The (041) surface of Cu4ZnSi2S7 (space group Cc) was studied in r2SCAN, where its surface energy equals 0.5 J/m².

Within r2SCAN+rVV10, the (103) surface of Bi$_{2}$MgTe$_{4}$ (space group C2/m, #12) is found to have a surface energy of 0.3 J/m².